Calculated properties

| Compound | Symmetry | Case | Method | Result |
|---|---|---|---|---|
| AlZnHfGe | Pmmm, no. 47 | - | DFT-r2SCAN | bulk modulus 111 GPa |
| SrNdAlGeO6 | P42/m | (103) surface | DFT-r2SCAN | surface energy σ 1.45 J/m^2 |